* SrCaPd6Ga (Cm): BEEF-vdW formation energy -0.63 eV atom⁻¹
* BiAlO<sub>3</sub> (bismuth aluminum oxide) (#54), (0 0 1)-oriented surface, 14.7 Å thin film: DFT-HSE06 theoretical minimum direct energy gap 3.318 eV
* ordered In<sub>0.75</sub>Ga<sub>0.25</sub>Te<sub>0.125</sub>Se<sub>0.875</sub>, point defect Ga<sub>Se</sub><sup>×</sup> (site 4 of 7) in a sheet, 32 atoms per supercell, pure elements as reference: DFT-PBEsol formation energy E<sub>f</sub> 3.00 eV
* Ba<sub>6</sub>PtAs<sub>2</sub> (barium platinum arsenide) (#12), (0 1 0)-oriented surface, 4.6 Å thin film: DFT-HSE06 (remark: doubtful: it includes the strain energy of another functional's geometry) surface energy per unit area 0.42 J/m^2
* Fr2LiYAt6 (I4/mmm), Te substituting for At, 1 in 18: CAM-B3LYP (remark: doubtful) theoretical largest spacing between adjacent energy levels near the Fermi level 3.337 eV
* TaMoS4 (P-6m2): optB88-vdW DOS near E<sub>F</sub> (about ±0.4 eV) 0.354 states/eV per atom
* CaZrO<sub>3</sub> (calcium zirconium oxide) (#63), (0 1 0)-oriented surface, 15.5 Å thin film: TASK (remark: doubtful) theoretical minimum direct energy gap 2.533 eV
* wurtzite-derived TiZnN<sub>2</sub>: PBEsol+DMFT largest persistent d-electron local moment in the paramagnet 0.000 μB, largest instantaneous d-shell magnetic moment 1.315 μB
* K<sub>2</sub>Li<sub>2</sub>SnTe<sub>4</sub> (potassium lithium tin telluride), (110) film, with a thickness of about 9 Å, orientation given in the ordered crystal's own axes: N12-SX theoretical minimum direct energy gap 2.222 eV
* CdTl<sub>2</sub>SiTe<sub>4</sub> (#121): DFT-r2SCAN mean atomic volume 32.7 Å3/atom
* RhNi3 (Pmmn): PET-OMat-S (machine-learned potential) formation energy 0.03 eV atom⁻¹
* ordered GeSe<sub>0.5</sub>Te<sub>0.5</sub> (#160): SCAN formation energy -0.11 eV atom⁻¹